- HfZrCoSi2 in No. 119: MS0 mean density of states in a window of roughly ±0.2 eV centred on E_F 0.535 states/eV per atom, spin polarization near E_F 31.10 %, largest single-site spin moment (m_max) 1.425 Bohr magnetons
- SrAgVTe3 in No. 11, (010) surface plane, 8.4 Å slab: DFT-HSE06 theoretical band gap E_g 0.8 eV
- Ti6MoCo5 in No. 12, Ir atom occupying a Co lattice site (site 2 of 3), substituted fraction x = 1/15: r2SCAN+rVV10 spin polarization near E_F 55.29 %, largest single-site spin moment (m_max) 1.367 Bohr magnetons
- CsLaCdTe3 in Cmcm, neutral Cd vacancy, 36-atom cell: DFT-HSE06 theoretical width of the largest electronic gap close to E_F 1.687 eV, theoretical E_gap (HOMO-LUMO) 1.687 eV
- CsRb3Zn2Sn2 in No. 6: GW (G0W0 from r2SCAN) theoretical width of the largest electronic gap close to E_F 1.023 eV, theoretical E_gap (HOMO-LUMO) 1.023 eV
- Ca3Al4Sn2 in P31m: DFT-r2SCAN unit-cell parameter a 7.372 Å, c lattice constant 4.545 Å
- CsTiO6I in No. 149, (11-20) surface plane, 10.4 Å slab: DFT-HSE06 ionisation energy 8.5 eV
- Cd2HgS2Te in Imm2, (100) surface, 12.9 Å film: TPSS (remark: doubtful: it includes the strain energy of another functional's geometry) E_surf 0.2 J m-2
- RuCo2Ni2 in C2/m, (100) surface, 10.8 Å film: DFT-r2SCAN net magnetic moment μ 1.2 μB/atom
- SrMgAg5, (100) film, about 7 Å thick, with Au for the outermost Ag: DFT-r2SCAN work function Φ 4.1 eV
- CsK2At3 in No. 164: DFT-r2SCAN theoretical smallest direct gap 3.579 eV
- Ti5Ta5W2 in No. 12, neutral antisite Ta on the Ti sublattice (next to 6 Ta, 4 Ti and 4 W), 36-atom simulation cell, with respect to the elemental phases: r2SCAN+SOC (remark: doubtful: it includes the strain energy of another functional's geometry) E_form -0.2 eV
- CuSnSb in No. 156, neutral Sn-site vacancy, 27 atoms/cell: DFT-r2SCAN mean density of states in a window of roughly ±0.4 eV centred on E_F 0.356 states/eV per atom
- CaMg5Sn6, (010) film, about 14 Å thick ({110} on the underlying tetragonal axes), with Ag for the outermost Mg: DFT-HSE06 (remark: doubtful) mean density of states in a window of roughly ±0.2 eV centred on E_F 0.309 states/eV per atom
- ZrTe (zirconium monotelluride), neutral antisite Zr on the Te sublattice in a sheet, 36-atom supercell, Zr-rich conditions: PET-OMat-S (machine-learned potential) E_form 1.5 eV
- FeCoSi in No. 62, (010) surface plane, 3.7 Å slab: PBEsol+DMFT maximum PM-phase persistent d-shell moment 1.854 Bohr magnetons, maximum equal-time d-shell moment 2.349 Bohr magnetons, quasiparticle mass renormalization 3.706
- Bi2Te3-type indium(III) telluride: HSE06+D3(BJ) mean density of states in a window of roughly ±0.4 eV centred on E_F 0.192 states/eV per atom
- Ta5W in P4/mmm, (110) surface, 4.6 Å film: DFT (LDA) work function Φ 4.4 eV
- RbTiSe2 in No. 15, (001) surface plane, 8.3 Å slab: DFT-r2SCAN theoretical band gap E_g 0.5 eV
- TiTaWRu in No. 99: DFT-PBEsol K_0 243 GPa
- CuAuInAlTe4 in No. 82: HLE17 average electron effective mass 0.07 m_e
- NbPt6Sn in No. 123, neutral H in an interstitial position, 32-atom simulation cell, with respect to the elemental phases: r2SCAN+SOC E_form 1.1 eV
- Pt4Ag2Se5S in No. 8: DFT-PBEsol volume per atom 20 A^3/atom
- Sc4CN in No. 10, neutral native N interstitial, 24-atom simulation cell, with respect to the elemental phases: DFT-HSE06 (remark: doubtful: it includes the strain energy of another functional's geometry) E_form -2.6 eV